Ta₃Al₂C(110) (P4₁32) on a HfO₂(101̄) (P2₁/c) substrate by r2SCAN+rVV10 (remark: this method failed a lab check: work of separation) -> interfacial work of separation 2.15 J m-2
Cmcm CaTi2O4(001) on Fm-3m VH2(111) by r2SCAN+rVV10 -> interfacial work of separation 1.44 J m-2, shortest distance across the interface 1.91 Å, work function difference (CaTi₂O₄ minus VH₂) -1.68 eV
LiPd(101̄1) (P6̄m2) on an In₄Sn₃O₁₂(001) (P1̄) substrate by r2SCAN+rVV10 (remark: this method failed a lab check: work of separation) -> interfacial work of separation 2.64 J m-2
ScAlN₂(010) (Pmc2₁) [wurtzite (10-10)] on an InSe(0001) (P6₃/mmc) substrate by r2SCAN+rVV10 -> interfacial work of separation 0.58 J m-2, shortest distance across the interface 3.08 Å, interface dipole -0.59 eV
Ti₅Si₃(101̄0) (P6₃/mcm) on a GeO₂(100) (P4₂/mnm) substrate by r2SCAN+rVV10 (remark: this method failed a lab check: work of separation) -> interfacial work of separation 4.77 J m-2
Pmn21 Cu3AsS4(010) on Fm-3m GeTe(111) by r2SCAN+rVV10 -> interfacial work of separation 0.44 J m-2, shortest distance across the interface 2.17 Å, interface dipole 0.65 eV
PtAl(111) (P2₁3) on a NiSi₂(111) (Fm3̄m) substrate by r2SCAN+rVV10 -> interfacial work of separation 3.50 J m-2, shortest distance across the interface 2.42 Å, work function difference (PtAl minus NiSi₂) -0.05 eV
BaB₂Se₆(001) (Cmce) on a Si₃N₄(101̄0) (P6₃/m) substrate by r2SCAN+rVV10 -> interfacial work of separation 0.62 J m-2, shortest distance across the interface 2.42 Å, interface dipole -0.62 eV